Calculations on an O atom (neighbours Zn at 1.95 Å (which has 3 O), Zn at 1.98 Å (4 O), In at 2.15 Å (6 O), In at 2.34 Å (6 O); 2.83 Å from the defect) at an O vacancy holding one H (charge 0; as H on metal; the missing O was bonded to 1 In, 1 Ga and 1 Zn; nearest metals In at 1.9 Å, Zn at 2.0 Å, Ga at 2.3 Å, In at 2.8 Å and In at 3.5 Å) in amorphous InGaZnO4 with r²SCAN (remark: a learned potential made the glass; it may ionize in a larger cell; this form is never the stable one in HSE06) yield a net s spin on the atom (in its PAW sphere) of 0.006 electrons and a net p spin on the atom (in its PAW sphere) of 0.045 electrons.